crystal; system; theory; remark; result
C in place of Si close to the boundary between the SiO2 film and the 4H-SiC(11-20) substrate; a-SiO2 side, 0.6 Å from interface 2, local coordination 1 C + 3 O; r²SCAN; "one site in one model; involves a charge that breaks a bond of the interface's own; the same calculation in HSE06 missed its lab check"; effective correlation energy U for defect charge q = 0 1.81 eV
bare (001) surface of monoclinic HfO2; "etch step *HfF2 + HF(g) → *HfF2-F + H (on 1 O), where F is shared with Hf (HF splitting its H-F bond; once the site has reacted with 2 HF), 1.06 nm^2 surface supercell"; RPBE//r2SCAN+rVV10; "not checked against measurements; other bonds change too; the surface is metastable, as it has a lower form"; energy of the lowest-lying product found for the same dissociation relative to the separated reactants (connectivity may differ from that written) -0.83 eV
β-Ga2O3; pair made of a substitutional Ge impurity at the Ga site and H at an interstitial site, charge 0, on the Ga site with 4 O at 1.84 to 1.87 Å, atom: Ge with 1 H at 1.57 Å and 4 O at 1.82 to 1.87 Å, part of the defect; r²SCAN; -; net Bader charge on Ge in the ground state 2.31 e
a-InGaO (In:Ga = 1:2); "Ga atom (neighbours O at 1.88, 1.91, 1.92 and 1.93 Å; H at 1.72 Å; nearest metal Ga at 2.83 Å; 1.72 Å from the defect) at interstitial H (charge -1; as H on metal; nearest metals Ga at 1.7 Å, In at 2.1 Å, Ga at 2.5 Å, Ga at 3.1 Å and Ga at 3.4 Å)"; LAK on r2SCAN geometries; "such values missed their lab check; a learned potential made the glass; usually not the lowest form at this charge"; "⁷¹Ga quadrupolar coupling constant C_Q 22.7 MHz; quadrupolar asymmetry 0.34"